r2SCAN+rVV10 gives a neutral vanadium vacancy (Vac_V) in Ta3VN4 (P-6m2, hexagonal) (32-atom supercell) (remark: doubtful: the moment doesn't fit the electron count, so bands are partly filled on this k-mesh) a calculated gap between filled and empty levels of 0.000 eV.

optB88-vdW predicts that a neutral phosphorus vacancy (VP) in Bi3PS3 (P2_1/m, monoclinic) (28-atom supercell) has a calculated gap between filled and empty levels of 0.000 eV.

r2SCAN gives substitutional chlorine on the fluorine site (ClF) (next to 1 Sc) in ScAg2CoF7 (Imma, orthorhombic) (1 in every 28 substituted) (remark: not the ground state; doubtful) a calculated gap between filled and empty levels of 1.146 eV.

WC gives substitutional indium on the lead site (InPb) (site 1 of 3) in Pb6S2Se3Te (P-3m1, trigonal) (1 in every 24 substituted) a calculated gap between filled and empty levels of 0.000 eV.